Computed values

Q: What does DD-PBE0 on HSE06 geometries give for Fe on Si's site in β-Si3N4 (space group P63/m) (charge 0, spin 2, about Cs symmetry, nucleus: N with 2 Si at 1.73 Å and 1 Fe at 1.83 Å, 1.83 Å from the atom with the most spin) (remark: the ground state is unsure)?
A: The isotropic ¹⁴N hyperfine coupling a is 3.76 MHz, the axial ¹⁴N hyperfine coupling b (A∥ = a + 2b) is 1.94 MHz, the quadrupole coupling eQVzz/h of ¹⁴N is -1.70 MHz and the net spin on the atom (in its Voronoi cell) is 0.108 electrons.

Q: What does HSE06 give for Cl on N's site in wurtzite AlN (space group P63mc) (charge -1, spin 1/2, about Cs symmetry, nucleus: N with 4 Al at 1.87 to 1.92 Å, 3.65 Å from the atom with the most spin, mean of 2 alike)?
A: The isotropic ¹⁴N hyperfine coupling a is 14.2 MHz, the axial ¹⁴N hyperfine coupling b (A∥ = a + 2b) is 1.17 MHz, the quadrupole coupling eQVzz/h of ¹⁴N is 0.29 MHz, the field-gradient asymmetry η is 0.68, the net spin on the atom (in its Voronoi cell) is 0.032 electrons and the net s spin on the atom (in its PAW sphere) is 0.004 electrons.

Q: What does r2SCAN on HSE06 geometries give for a N vacancy in h-BN (at the measured lattice, charge 0, spin 1/2, about Cs symmetry, nucleus: N with 3 B at 1.44 to 1.45 Å, 4.38 Å from the atom with the most spin, mean of 2 alike) (remark: in a test radical the isotropic part was over 25% off the all-electron value)?
A: The isotropic ¹⁴N hyperfine coupling a is 1.92 MHz and the axial ¹⁴N hyperfine coupling b (A∥ = a + 2b) is 0.49 MHz.

Q: What does r2SCAN on HSE06 geometries give for Sb on Si's site in Si2N2O (space group Cmc21) (charge 0, spin 1/2, about C1 symmetry, nucleus: N with 2 Si at 1.71 to 1.72 Å and 1 Sb at 1.99 Å, 1.99 Å from the atom with the most spin) (remark: in a test radical the isotropic part was over 25% off the all-electron value)?
A: The isotropic ¹⁴N hyperfine coupling a is 20.7 MHz and the axial ¹⁴N hyperfine coupling b (A∥ = a + 2b) is 3.23 MHz.

Q: What does HSE06 give for a vacancy–H defect pair (V_Ga–H_i) in wurtzite GaN (charge 0, spin 1, about Cs symmetry, nucleus: N with 3 Ga at 1.93 to 1.94 Å, with the most spin, mean of 2 alike)?
A: The isotropic ¹⁴N hyperfine coupling a is 17.4 MHz, the axial ¹⁴N hyperfine coupling b (A∥ = a + 2b) is 18.8 MHz, the quadrupole coupling eQVzz/h of ¹⁴N is 4.21 MHz, the field-gradient asymmetry η is 0.04, the net spin on the atom (in its Voronoi cell) is 0.827 electrons and the net s spin on the atom (in its PAW sphere) is 0.023 electrons.

Task: estimate the DD-PBE0 on HSE06 geometries result for a N–Si defect pair (N_O–Si_Hf) in monoclinic HfO2 (space group P2_1/c) (charge 0, spin 1/2, on the O site with 4 Hf at a mean 2.20 Å, about C1 symmetry, nucleus: N with 1 Si at 1.77 Å and 3 Hf at 2.38 to 2.78 Å, part of the defect and with the most spin) (remark: this charge is never the stable one).
Answer: isotropic ¹⁴N hyperfine coupling a 24.5 MHz, axial ¹⁴N hyperfine coupling b (A∥ = a + 2b) 35.3 MHz, quadrupole coupling eQVzz/h of ¹⁴N 4.78 MHz and net spin on the atom (in its Voronoi cell) 0.766 electrons

Q: What does PBEsol on HSE06 geometries give for interstitial N in 3C-SiC (space group F-43m) (3C polytype, charge 0, spin 1/2, about C2v symmetry, nucleus: N with 1 C at 1.38 Å and 2 Si at 1.70 Å, part of the defect, 1.38 Å from the atom with the most spin)?
A: The isotropic ¹⁴N hyperfine coupling a is -2.82 MHz, the axial ¹⁴N hyperfine coupling b (A∥ = a + 2b) is 4.26 MHz, the quadrupole coupling eQVzz/h of ¹⁴N is -4.02 MHz and the net spin on the atom (in its Voronoi cell) is 0.073 electrons.

Q: What does DD-PBE0 on HSE06 geometries give for a N–F defect pair (N_O–F_i) in low quartz (SiO2) (charge +1, spin 1/2, about C1 symmetry, nucleus: N with 1 F at 1.33 Å and 2 Si at 1.84 to 1.85 Å, part of the defect and with the most spin)?
A: The isotropic ¹⁴N hyperfine coupling a is 45.9 MHz, the axial ¹⁴N hyperfine coupling b (A∥ = a + 2b) is 44.5 MHz and the net spin on the atom (in its Voronoi cell) is 0.822 electrons.